CsNaBr2 (P4/nmm) (-1.5% biaxial strain in the (001) plane) was studied in GGA-PBEsol, where its average electron effective mass equals 0.35 m_e.
Within GGA-PBEsol, In3Al2P4As (Imm2) is found to have an average electron effective mass of 0.11 m_e.
Within GGA-PBEsol, ordered Mg1.5Zn0.5InPN4 (P1, #1) is found to have an average electron effective mass of 0.28 m_e.
Within rVV10, C10H4N2S2 (P-1, #2) (remark: doubtful) is found to have an average electron effective mass of 2.07 m_e.
La3TiO4Cl5 (Pnma, #62) (-3% biaxial strain in the (100) plane, other dimensions held) was studied in HSE, where its average electron effective mass equals 1.87 m_e.
Within r²SCAN+SOC, Pb2AlTaO6 (P4/mmm, #123) (remark: doubtful) is found to have an average electron effective mass of 0.44 m_e.
CaBePH (P3m1, #156) was studied in PBEsol+D3(BJ), where its average electron effective mass equals 0.73 m_e.
Within r²SCAN, TiSn3S7Se (R3m) is found to have an average electron effective mass of 0.56 m_e.
Within r²SCAN, MgBeZn4S6 (Cm, #8) (+2% uniaxial strain along [100]) is found to have an average electron effective mass of 0.25 m_e.
Within r²SCAN, MgZn5Se2Te4 (P3m1, #156) is found to have an average electron effective mass of 0.15 m_e.
HgPbSe (P3m1) was studied in r²SCAN, where its average electron effective mass equals 0.21 m_e.
Within rVV10, C4H12F4O2Se2Sn2 (P-1) (at 0.5 GPa) is found to have an average electron effective mass of 1.24 m_e.